{"formula": "Ta substituting for Al at the Σ3 (111)[1-10] symmetric tilt grain boundary in CsCl-type RhAl", "case": "one solute atom per 0.61 nm²", "xc": "DFT-r2SCAN", "remark": "not checked against measurements", "min E_seg vs. substitutional solute in bulk RhAl (E_seg < 0: segregation favored) [eV]": -0.43}